- the reaction C2H6* → C2H5* + H* on Al/Co-terminated CoAl(110): harmonic transition-state theory on RPBE//rev-vdW-DF2 log10 of the reverse rate constant in s⁻¹ at 300 °C, per site at unit coverages 7.0, log₁₀ of the surface reaction probability per collision from the gas phase at 300 °C -10.5